Computed values

AlHf3N (Cmcm), NM calculation by DFT-r2SCAN => crystal density 11.52 g cm⁻³, cohesive energy (E_coh) 6.55 eV/atom, DOS at the Fermi level 0.461 per eV per atom; vs experiment: AlHf3N (phase not stated): density 11.2 g/cm³ (ceramic)
ZrCa6Se8 (Fm-3m) by DFT-r2SCAN => crystal density 3.91 g cm⁻³, decomposition energy ΔEd (compound minus competing phases) 6 meV atom⁻¹, cohesive energy (E_coh) 4.73 eV/atom
Ta4CN (C2/m) by DFT-r2SCAN => crystal density 15.27 g cm⁻³, decomposition energy ΔEd (compound minus competing phases) 47 meV atom⁻¹, DOS at the Fermi level 0.38 per eV per atom
sinoite (disilicon dinitride oxide) by optB86b-vdW => crystal density 2.78 g cm⁻³, decomposition energy ΔEd (compound minus competing phases) -12 meV atom⁻¹; vs experiment: density 2.84 g/cm³ (sinoite, calculated density)
Gd2Mo3O12 (C2/c) by r2SCAN+U => crystal density 5.63 g cm⁻³, decomposition energy ΔEd (compound minus competing phases) -20 meV atom⁻¹; vs experiment: Gd2Mo3O12 (phase not stated): density 4.58 g/cm³ (single crystal)
rosiaite-type lead metaantimonate by DFT-r2SCAN => crystal density 6.85 g cm⁻³, decomposition energy ΔEd (compound minus competing phases) -82 meV atom⁻¹, cohesive energy (E_coh) 4.32 eV/atom
Nb4Na3O12 (P1) by DFT-r2SCAN => crystal density 4.38 g cm⁻³, decomposition energy ΔEd (compound minus competing phases) 80 meV atom⁻¹, cohesive energy (E_coh) 5.94 eV/atom, DOS at the Fermi level 0.19 per eV per atom
monazite-type lead selenate by DFT-r2SCAN => crystal density 6.42 g cm⁻³, decomposition energy ΔEd (compound minus competing phases) -106 meV atom⁻¹, cohesive energy (E_coh) 3.83 eV/atom; vs experiment: density 6.49 g/cm³ (α, X-ray powder diffraction)